DFT results

AgCu2PS4 (space group #31), under uniaxial strain of +2.4% in the [010] direction, other dimensions fixed by DFT-PBEsol → energy relative to the unstrained cell 3.714 meV/atom, uniaxial stress, positive in tension 2.729 GPa
NbWSe2Te2 (space group #156) by rVV10 → bulk modulus 43 GPa
antifluorite Ca2Ge, (001) biaxial strain, ε = +0.75% by DFT-HSE06 → calculated band gap 1.02 eV
RuPtAgAl (space group #216) by BLYP → lowest optical phonon at the zone centre (negative if imaginary) 119.2 cm⁻¹
CdMg5S5Se (space group #156) by r2SCAN+D3(BJ) (remark: doubtful: it includes the strain energy of another functional's geometry) → formation energy -1.52 eV/atom
CoAg3C6As6 (space group P-31m) by rSCAN → calculated band gap 1.29 eV
CaCl4 (space group #2) by DFT (LDA) → calculated smallest direct gap 2.378 eV
AuSnSb (space group #156) by DFT-r2SCAN → formation energy -0.04 eV/atom
YCuOSe (space group #129) by DFT-PBEsol → lowest optical phonon at the zone centre (negative if imaginary) 62.65 cm⁻¹, mean electronic relative permittivity 8.154, long-wavelength refractive index (mean over directions) 2.856
B5N3As2 (space group #44) by DFT-PBEsol → reflectance at 589 nm 23.64 %, extinction coefficient at 589 nm 0.265, refractive index at 193 nm 3.235, extinction coefficient at 193 nm 1.877
Ti2GeN (space group #166) by WC → calculated band gap 0.00 eV
Ga2AlSb3 (space group #157) by MN15-L → calculated band gap 0.79 eV
Cd2STe (space group P3m1) by DFT-r2SCAN → volume 30.1 Å³/atom
Zr2SSe3 (space group C2/m) by HSE06+D3(BJ) → calculated band gap 0.99 eV
ordered Mg0.5Cd0.5Sc (space group #123) by PET-OMat-S (machine-learned potential) → elastic constant C44 56.22 GPa, Poisson's ratio (Hill average) 0.283, longitudinal speed of sound in a polycrystal 4.767 km/s, transverse speed of sound in a polycrystal 2.623 km/s, elastic Debye temperature 308.0 K
Na2BaSnCl6 (space group #146), keeping the Na2SrSnCl6 lattice by r2SCAN+rVV10 → calculated smallest direct gap 3.987 eV